Compound	Space group	System	Method	Remark	⁷⁵As hyperfine principal component A1 (ordered by increasing magnitude) [MHz]	Arsenic-75 hyperfine tensor eigenvalue with the middle absolute value [MHz]	Principal HFCC A(⁷⁵As), greatest in magnitude [MHz]
quartz (silica)	P3_221, trigonal	As_{Si}-F_{O} pair, charge +1, spin 1/2, about C1 symmetry, nucleus: As with 3 O at 1.69 to 1.72 Å, part of the defect and with the most spin	HSE06	this charge is never the stable one; the isotropic part lacks core polarization; in a test radical the isotropic part was over 25% off the all-electron value	3270	3274	3679
cubic gallium arsenide	-	N_{As}-V_{Ga} pair, charge -2, spin 1/2, about C1 symmetry, nucleus: As with 3 Ga at 2.43 to 2.47 Å, 3.52 Å from the atom with the most spin	HSE06	the isotropic part lacks core polarization; in a test radical the isotropic part was over 25% off the all-electron value	309	314	543
monoclinic ZrO2	P21/c	As on O's site, charge 0, spin 1/2, on the O site with 3 Zr at a mean 2.09 Å, about C1 symmetry, nucleus: As with 4 Zr at 2.49 to 2.83 Å and 3 O at 2.60 to 2.81 Å, part of the defect and with the most spin	HSE06	this charge is never the stable one; the isotropic part lacks core polarization; in a test radical the isotropic part was over 25% off the all-electron value	-197	-202	468
2H-aluminum nitride	-	point defect As_{N}, charge +1, spin 1/2, about C3v symmetry, nucleus: As with 4 Al at 2.27 to 2.47 Å, part of the defect and with the most spin	HSE06	the isotropic part lacks core polarization; in a test radical the isotropic part was over 25% off the all-electron value	-213	-213	403
wurtzite gallium nitride	P6_3mc, hexagonal	point defect As_{Ga}, charge +1, spin 1/2, about C3v symmetry, nucleus: As with 4 N at 1.91 to 2.16 Å, part of the defect, 2.16 Å from the atom with the most spin	HSE06	this charge is never the stable one; the isotropic part lacks core polarization; in a test radical the isotropic part was over 25% off the all-electron value	4355	4355	4409